At the r2SCAN+rVV10 level, Si(OEt)4 adsorbed on bare Ru(0001) (coverage 0.99 per nm², intact) shows a shortest O(adsorbate)-Ru(surface) bond length of 2.31 Å, a largest-magnitude change in C-O bond length on adsorption (signed) of 0.031 Å, a largest-magnitude change in Si-O bond length on adsorption (signed) of 0.014 Å and a largest Δr(C–C) upon adsorption of -0.010 Å.